Simulation summary

Task: estimate the ωB97M-V/SMD//B3LYP-D4 result for the cleavage by two HF of the Si–N bond of Si(OSiH3)2(NH2)–NHSiH3, a silicon oxynitride cluster, in aqueous medium (associative reaction path, 1 M etchant as a preformed complex, 3 added explicit waters) (remark: this method missed its lab check; probably overstates the barrier, as another protonated group would leave first; rough, as its top isn't a saddle; ωB97M-V's Si-N barriers are far below those from measured etch rates).
Answer: Gibbs energy barrier at 25 °C (largest rise from the reactants or any minimum reached first) 23.9 kJ/mol and log10 of the Eyring rate per bond in s⁻¹ (25 °C, 1 mol/L of preassociated etchant) 8.6

Q: What does ωB97M-V/SMD//B3LYP-D4 give for Si-H bond oxidation by H2O2 together with HF in water, with the Si(SiH3)(OH)2-H cluster representing silicon (microsolvated by 3 additional waters, 1 M etchant with its components preassociated, oxidation via a stepwise route) (remark: this method missed its lab check; probably too high, as this functional overestimates saddles with a long O-O bond)?
A: The Gibbs energy barrier at 25 °C (largest rise from the reactants or any minimum reached first) is 115.6 kJ/mol and the log10 of the Eyring rate per bond in s⁻¹ (25 °C, 1 mol/L of preassociated etchant) is -7.5.

Task: estimate the ωB97M-V/SMD//B3LYP-D4 result for the aqueous cleavage of the Si-Si bond of SiH(OH)-Si on an edge of a ten-atom cage cut from silicon and capped with H, as on a (100) face (a cluster model of silicon) by acid hydrolysis with H3O⁺ (reactants plus 3 explicit H2O, etchant conc. 1 M, direct non-adduct route) (remark: this method missed its lab check; probably too high, as the hydronium must stay beside the bond).
Answer: Gibbs energy barrier at 25 °C (largest rise from the reactants or any minimum reached first) 132.4 kJ/mol, log10 of the Eyring rate per bond in s⁻¹ (25 °C, 1 mol/L of etchant) -10.4 and log10 of the second-order Eyring rate constant per bond in L mol⁻¹ s⁻¹ (25 °C, dilute limit) -10.4

Q: What does PBE0-D3(BJ)/SMD//B3LYP-D4 give for the aqueous cleavage of the Ge-O bond of Ge(OH)3-OSiH3 (a cluster model of SiGe's oxide) by H3PO4 (2 further explicit waters, etchant at 1 mol/L, a second alternative to the lowest path found, associative path) (remark: this method missed its lab check)?
A: The Gibbs energy barrier at 25 °C (largest rise from the reactants or any minimum reached first) is 43.8 kJ/mol.

Q: What does PBE0-D3(BJ)/SMD//B3LYP-D4 give for Si–O bond cleavage in water of the SiON model cluster Si(NH2)3–OSiH3 by HF with added H3PO4 (associative reaction path, 1 M etchant as a preformed complex, 3 added explicit waters) (remark: this method missed its lab check; probably overstates the barrier, as another protonated group would leave first; a deeper minimum may come first, from which it would be higher)?
A: The Gibbs energy barrier at 25 °C (largest rise from the reactants or any minimum reached first) is 95.7 kJ/mol and the log10 of the Eyring rate per bond in s⁻¹ (25 °C, 1 mol/L of preassociated etchant) is -4.0.

Q: What does ωB97M-V/SMD//B3LYP-D4 give for the reaction of H3PO4 with GaF2(H2O)–NHGa(OH)2(H2O) (model compound for GaN) that cleaves the Ga–N linkage in aqueous solution (1 M etchant, 3 more waters treated explicitly, bond from the metal to the incoming group forms first) (remark: this method missed its lab check; the metal has fewer neighbors than in many solids, so may react far more easily than its film; the metal may hold too few waters; ωB97M-V's barriers on metals are below measured ones; forms with a further bridge, which can be much lower, were left out)?
A: The Gibbs energy barrier at 25 °C (largest rise from the reactants or any minimum reached first) is 70.4 kJ/mol and the log10 of the Eyring rate per bond in s⁻¹ (25 °C, 1 mol/L of etchant) is 0.5.

Q: What does ωB97M-V/SMD//B3LYP-D4 give for Si–Si bond cleavage by water in the Si cluster model Si(SiH3)F2-SiH3 in the aqueous phase (1 extra explicit H2O, pure water with no added etchant, direct, adduct-free) (remark: this method missed its lab check)?
A: The Gibbs energy barrier at 25 °C (largest rise from the reactants or any minimum reached first) is 107.1 kJ/mol and the log10 of the Eyring rate per bond in s⁻¹ (25 °C, in pure water) is -6.0.

Task: estimate the ωB97M-V/SMD//B3LYP-D4 result for the aqueous cleavage of the Si-H bond of Si(OSiH3)(SiH3)2-H (a cluster model of silicon's native oxide) by acid hydrolysis with H3O⁺ (3 further explicit waters, etchant at 1 mol/L, an alternative to the lowest path found, associative path) (remark: this method missed its lab check; a structure keeps a stray imaginary mode; probably too high, as the hydronium must stay beside the bond).
Answer: Gibbs energy barrier at 25 °C (largest rise from the reactants or any minimum reached first) 129.9 kJ/mol

Q: What does ωB97M-V/SMD//B3LYP-D4 give for the aqueous cleavage of the Zr-O bond of Zr(OH)3-OZr(OH)3 (a cluster model of ZrO2) by two HF (3 further explicit waters, etchant at 1 mol/L, its parts already together, an alternative to the lowest path found, a path on which the metal first binds the new group) (remark: this method missed its lab check; the metal has fewer neighbors than in many solids, so may react far more easily than its film; the metal may hold too few waters; ωB97M-V's barriers on metals are below measured ones; forms with a further bridge, which can be much lower, were left out)?
A: The Gibbs energy barrier at 25 °C (largest rise from the reactants or any minimum reached first) is 56.4 kJ/mol.

Q: What does ωB97M-V/SMD//B3LYP-D4 give for the aqueous cleavage of the Si-O bond of Si(OSiH3)(OH)F-OSiH3 (a cluster model of SiO2) by H2PO4⁻ (3 further explicit waters, etchant at 1 mol/L, an alternative to the lowest path found, associative path) (remark: this method missed its lab check)?
A: The Gibbs energy barrier at 25 °C (largest rise from the reactants or any minimum reached first) is 48.8 kJ/mol.

Q: What does ωB97M-V/C-PCM//B3LYP-D4 give for In-N bond breaking by HF2⁻(aq) in InN modeled as an In(OH)2(H2O)-NHIn(OH)2(H2O) cluster (1 M etchant, 3 more waters treated explicitly, bond from the metal to the incoming group forms first) (remark: this method missed its lab check; the metal has fewer neighbors than in many solids, so may react far more easily than its film; the metal may hold too few waters; ωB97M-V's barriers on metals are below measured ones; forms with a further bridge, which can be much lower, were left out)?
A: The Gibbs energy barrier at 25 °C (largest rise from the reactants or any minimum reached first) is 58.0 kJ/mol and the log10 of the Eyring rate per bond in s⁻¹ (25 °C, 1 mol/L of etchant) is 2.6.

Task: estimate the r2SCAN-D4/SMD//B3LYP-D4 result for HF2⁻ attack, with NH4⁺, on the Si-Si bond of Si(OH)-Si in water, at a corner site of a ten-atom Si cluster capped with H that models a Si(111) surface (associative reaction path, 1 M etchant as a preformed complex, 3 added explicit waters) (remark: this method missed its lab check).
Answer: Gibbs energy barrier at 25 °C (largest rise from the reactants or any minimum reached first) 72.3 kJ/mol and log10 of the Eyring rate per bond in s⁻¹ (25 °C, 1 mol/L of preassociated etchant) 0.1

Task: estimate the PBE0-D3(BJ)/SMD//B3LYP-D4 result for the aqueous cleavage of the Ti-O bond of Ti(OH)F2-OTi(OH)3 (a cluster model of TiO2) by HF2⁻ (3 further explicit waters, etchant at 1 mol/L, an alternative to the lowest path found, a path on which the metal first binds the new group) (remark: this method missed its lab check; the metal has fewer neighbors than in many solids, so may react far more easily than its film; the metal may hold too few waters; ωB97M-V's barriers on metals are below measured ones; forms with a further bridge, which can be much lower, were left out).
Answer: Gibbs energy barrier at 25 °C (largest rise from the reactants or any minimum reached first) 58.2 kJ/mol

Q: What does r2SCAN-D4/SMD//B3LYP-D4 give for the Si–O bond-breaking step in the wet etching of SiO2 (modeled by the Si(OSiH3)(OH)2-OH cluster) by aqueous HF with HCl (3 extra explicit H2O, [preassociated etchant] = 1 M, associative alternative to the lowest-energy path found) (remark: this method missed its lab check)?
A: The Gibbs energy barrier at 25 °C (largest rise from the reactants or any minimum reached first) is 53.5 kJ/mol.

Task: estimate the ωB97M-V/SMD//B3LYP-D4 result for the aqueous etch step in which H3PO4 breaks the Si-N bond of SiF2-NH in silicon nitride modeled as the ring cluster SiF2NH(SiH2NH)3 (3 additional explicit water molecules, 1 M etchant, associative mechanism) (remark: this method missed its lab check; ωB97M-V's Si-N barriers are far below those from measured etch rates).
Answer: Gibbs energy barrier at 25 °C (largest rise from the reactants or any minimum reached first) 49.3 kJ/mol, log10 of the Eyring rate per bond in s⁻¹ (25 °C, 1 mol/L of etchant) 4.2 and log10 of the second-order Eyring rate constant per bond in L mol⁻¹ s⁻¹ (25 °C, dilute limit) 4.2

Task: estimate the PBE0-D3(BJ)/SMD//B3LYP-D4 result for the breaking of the Si-C bond by H2O attack on Si(OH)3-CH3 (a molecular model of low-k organosilicate) in aqueous media (2 further explicit waters, in pure water, an alternative to the lowest path found, dissociative path) (remark: this method missed its lab check; rough, as a constrained structure stands in for a saddle).
Answer: Gibbs energy barrier at 25 °C (largest rise from the reactants or any minimum reached first) 204.4 kJ/mol